{"compound": "non-crystalline In-Zn oxide of metal composition In:Zn = 5:1", "system": "In atom (bonded to 7 O at 2.10 to 2.55 Å), melt-quench model no. 3, without defects", "method": "r²SCAN", "remark": "such values missed their lab check, which had only other elements; a learned potential made the glass", "quadrupole coupling C_Q of ¹¹⁵In [MHz]": 170, "field-gradient asymmetry η": 0.73}
{"compound": "Si(110) covered with hydrogen except at the reacting site", "system": "band of the antisymmetric C-H stretch of CH3 bonded to Si (2 modes per cell) at the reacting site after the step SiH3CH3(g) → SiH3* + CH3* (at two bonded surface atoms (bare Si and bare Si)), cell area 1.3 nm²", "method": "GGA-PBEsol", "remark": "the product may have lower forms", "harmonic wavenumber (intensity-weighted mean) [cm-1]": 3035}
{"compound": "luzonite Ga3AlAs4", "space_group": "P-43m", "system": "interstitial Cl, an ordered alloy, in the growth that favours it most, with chemical potentials relative to the elements of -1.96 eV for Cl", "method": "r2SCAN with HSE06 band edges", "remark": "a lower state may be missing; not checked against measurements", "formation energy with Fermi level at valence band top (charge +1) [eV]": 2.88, "formation energy with Fermi level at valence band top (charge 0) [eV]": 4.08, "formation energy with Fermi level at valence band top (charge -1) [eV]": 4.81, "formation energy with Fermi level in mid gap [eV]": 3.71}
{"compound": "amorphous HfF4", "system": "reaction Hf(OCH3)4* → Hf vacancy + Hf(OCH3)4(g) at a top Hf atom (originally bonded to 6 F), 1.39 nm² cell", "method": "rev-vdW-DF2//r2SCAN+rVV10", "remark": "not checked against measurements; a state may be metastable; one site of one small amorphous model", "desorption energy of the etch product [eV]": 3.17}
{"compound": "amorphous In-Ga-Zn-O (In:Ga:Zn = 5:1:6)", "system": "In atom (bonded to 6 O; 2.69 Å from the defect) at interstitial H (charge -1; as a hydroxyl; nearest metals Zn at 2.6 Å, In at 2.7 Å, Ga at 2.8 Å, In at 2.9 Å and In at 2.9 Å)", "method": "r²SCAN", "remark": "not checked against measurements; a learned potential made the glass; it may ionize in a larger cell; metals trap two of the electrons, and in HSE06 such forms are almost never as stable as charge +1; without the cell's charged background, about 0.2 eV higher per unit of positive charge; with the core hole its sign may differ", "initial-state In 1s binding-energy shift (relative to its element's mean in the defect-free film) [eV]": -0.04, "initial-state In 1s binding-energy shift (relative to the same atom without the defect) [eV]": 0.10}
{"compound": "AlI₄* → AlI₃* + I* on Al/Cu-terminated η2-CuAl(001) (axes b < c < a)", "method": "harmonic transition-state theory on rev-vdW-DF2", "remark": "this method missed its lab check on barriers", "log10 of the forward rate constant in s⁻¹ (200 °C)": 11.7, "log10 of the forward rate constant in s⁻¹ (300 °C)": 11.8, "log10 of the forward rate constant in s⁻¹ (400 °C)": 11.8, "log10 of the backward rate constant in s⁻¹ (300 °C, per site at unit coverages)": 11.1}
{"compound": "InP", "system": "Cd_In–P_In, q = +1, point group Cs", "method": "HSE06 at r2SCAN's lattice", "remark": "further local modes may be missing", "mean distance from P to 4 P neighbours (for the defect's P, 64-site cell, one k-point) [Å]": 2.259}
{"compound": "otherwise clean InN(10-10)", "system": "reaction Ga(CH3)3(g) + NH2* → NH(Ga(CH3)2)* + CH4(g) (exchange with a surface group; the two bonds swap partners) at a surface In atom, a neighbouring N bears H, 1.61 nm² cell", "method": "r2SCAN+rVV10", "remark": "the surface rearranged as it relaxed", "Bader charge of the reacting N atom at the transition state [e]": -1.39, "Bader charge of the reacting H atom at the transition state [e]": 0.37, "Bader charge of the reacting Ga atom at the transition state [e]": 1.45, "Bader charge of the reacting C atom at the transition state [e]": -0.41}
{"compound": "Al_W-V_Se defect pair in a free-standing 2H-WSe₂ monolayer", "method": "dielectric-dependent range-separated hybrid r2SCAN", "remark": "such values missed their lab check", "transition level above valence band (+1/0) [eV]": 0.42, "transition level below conduction band (+1/0) [eV]": 2.16, "transition level relative to the vacuum level (+1/0) [eV]": -5.35, "transition level above valence band (0/-1) [eV]": 1.36, "transition level below conduction band (0/-1) [eV]": 1.21, "transition level relative to the vacuum level (0/-1) [eV]": -4.40}
{"compound": "non-crystalline In-Zn oxide of metal composition In:Zn = 1:5", "system": "mean spectrum of 8 random O atoms, defect-free quenched configuration #1, spectral broadening 1 eV, measured ZnO peak used as the energy calibration standard", "method": "r2SCAN with half a core hole", "remark": "not checked against measurements; a learned potential made the glass", "peak cross-section of the O K-edge absorption (the only peak) [Mb]": 0.99}
{"compound": "hydroxylated ZrO₂(1̄11) (monoclinic) bearing 2.3 terminal OH/nm², 2.3 bridging OH/nm² and 2.3 H₂O/nm²", "system": "etch step *Zr + *OH + HF(g) + HF(g) → *Zr-F + HF(g) + H2O(g) (HF turning OH into H2O, with a second HF as the proton's relay), 1.33 nm² surface cell", "method": "RPBE//r2SCAN+rVV10", "remark": "not checked against measurements; a higher saddle may lie on the way; a lower path may exist; the product is barely a minimum; the saddle covers only a later part of the step; the saddle covers only part of the step", "reverse barrier (from the adsorbed products) [eV]": 0.02}
{"compound": "Ni3Al", "space_group": "Pm-3m", "system": "randomly placed interstitial O atoms, 2.9 per 100 lattice sites, begun with parallel moments", "method": "LDA on PBEsol geometries", "remark": "any ferromagnetism of this host is weak, and may not be real", "density of states at the Fermi level [states/(eV atom)]": 1.1}